Within GFN1-xTB (tight binding), rocksalt titanium carbide in Fm$\bar{3}$m, No. 225 (under uniaxial strain of +2% in the [111] direction, other dimensions fixed) is found to have a wavenumber of the lowest-lying optical phonon at the Brillouin zone centre (negative if imaginary) of 357.6 cm⁻¹.